Computed values

When Ga2InP2Sb (space group Imm2) is calculated with PET-OMAD-S (machine-learned potential), the wavenumber of the lowest-lying optical phonon at the Brillouin zone centre (negative if imaginary) is 51.22 1/cm.
We ran vdW-DF3-opt2 on VPd (space group Pmma) and found that its mean density of states in a window of roughly ±0.2 eV centred on E_F is 1.222 states/eV per atom and its Fermi-surface average of v_F is 2.845 10⁵ m/s.